Simulation summary

When BaRuRhP2 (100) (space group I-4m2) (4.0-Å-thick slab) is calculated with r2SCAN, the workfunction is 4.28 eV. We ran PBEsol on Ba2CuZn (110) (space group Amm2) (9.8-Å-thick slab) and found that its workfunction is 2.49 eV. We ran r2SCAN on RhAu8 (001) (space group I4/mmm) (6.1-Å-thick slab) and found that its workfunction is 5.29 eV. When BaPdGe (001) (space group P2_13) (13.5-Å-thick slab) is calculated with PBEsol, the workfunction is 3.13 eV. When the (100) surface of InAl8 (space group I4/mmm) (17.6 Å film) is calculated with PBEsol, the workfunction is 4.12 eV. When half-Heusler HfPtPb (110) (11.3-Å-thick slab) is calculated with TASK, the workfunction is 3.65 eV. We ran r2SCAN on the (110) surface of PtGaGe (space group F-43m) (6.3 Å film) and found that its workfunction is 4.72 eV. When Sc6GeTe5 (010) (space group C2/m) (12.2-Å-thick slab) is calculated with r2SCAN, the workfunction is 3.26 eV.